Simulation summary

[r2SCAN+rVV10 on r2SCAN geometries] K interstitial in hydrogenated amorphous silicon nitride (a-SiN:H, 20 at.% H), Fermi level in the centre of the gap (remark: not checked against measurements; the glass is a bond-switching model; the guest binds to a flaw of the glass in some cells): most stable charge state = 1 e
[rev-vdW-DF2//r2SCAN+rVV10] acetylacetone (enol) adsorbed on Si0.5Ge0.5(100), with OH on each dimer's Si and H on its Ge, on alternate sides of the row, adsorbed as the whole molecule, 0.82 per square nanometre (remark: not checked against measurements; one random arrangement of the alloy; at best metastable, as a reacted form is lower in r2SCAN+rVV10): adsorption energy, negative when adsorption is favourable = -0.84 eV
[r2SCAN meta-GGA] beta-Ga2O3 (C2/m), vacancy of O next to interstitial H, on the O site with 3 Ga neighbours at a mean 1.91 Å, net spin 0 μB at charge +3 and 1 μB at charge +2, in a metastable form at charge +3 (remark: it has rearranged away from the named sites; one charge is never the lowest (negative U); the pair isn't bound at some charges; one vibration describes it poorly; the host also self-traps holes; such barriers missed their lab check, and real ones can be far lower): classical h⁺ capture barrier (CCD curve crossing, q_initial = +2) = 0.03 eV
[transition-state theory on HSE06-D3(BJ)//r2SCAN+rVV10] a-Al2O3 with an OH site density of 7.2 sites/nm², full inhibitor layer of N,N-dimethylaniline (bound by PhNMe2 → PhNMe2*), surface cell area 1.11 nm², 0.9 molecules nm⁻² (remark: r2SCAN+rVV10 missed its lab check on layers' densities and losses; another form might fill its gaps; one patch of a glass that a learned potential made; the slab has a lower form; this layer may not form): log10 of the first-order rate constant for molecular desorption in s⁻¹ at 150 °C = 4.0, log10 of the first-order rate constant for molecular desorption in s⁻¹ at 250 °C = 6.9, log10 of the first-order rate constant for molecular desorption in s⁻¹ at 350 °C = 8.9, log10 of the first-order rate constant for molecular desorption in s⁻¹ at 450 °C = 10.3
[transition-state theory on r2SCAN+rVV10] pristine Ru(0001), reaction Hf(NMe2)4 → C8H23HfN4* + H* (by C-H scission; Hf(NMe2)4 = tetrakis(dimethylamido)hafnium) at a full inhibitor layer of 2,2,6,6-tetramethyl-3,5-heptanedione (enol) (bound by Hthd → C11H19O2* + ½ H2; 1.9 per nm²), cell footprint 1.57 nm², gas pressure set to 10 Pa (remark: not checked against measurements; with estimated vibrations): Ea(from adsorbed state, 250 °C) in the Arrhenius rate law = 1.17 eV, log10 of the frequency factor for reaction of the adsorbed molecule in s⁻¹ at 250 °C = 8.6, log10 of the forward rate constant from the adsorbed state (s⁻¹) at 250 °C = -2.6, log10 of the reactive uptake coefficient at 250 °C = -16.2
[r2SCAN-D4//PBE0-D3(BJ)] the gas-phase reaction [InMe2(SH)]2 → 2 InMe2(SH) (remark: not checked against measurements): enthalpy change of dissociation at 298 K = 141.5 kJ mol⁻¹
[a collision-limit estimate on PBE0-D3(BJ)] the gas-phase reaction AsMe2F → AsMe2 + F (remark: not checked against measurements): log10 of an upper bound on the high-pressure rate constant in s⁻¹ at 200 °C = -31.6, log10 of an upper bound on the high-pressure rate constant in s⁻¹ at 300 °C = -23.2, log10 of an upper bound on the high-pressure rate constant in s⁻¹ at 400 °C = -17.2
[DFT (PBEsol)] wz-ZnO with a cation-site Mg concentration of 66.7%, (0001) film, +1% biaxial strain, one Mg32Zn16O48 SQS, single-domain (remark: not checked against measurements): second-order elastic constant C11 = 189 GPa, second-order elastic constant C12 = 104 GPa, second-order elastic constant C13 = 98 GPa, second-order elastic constant C33 = 130 GPa, second-order elastic constant C44 = 51 GPa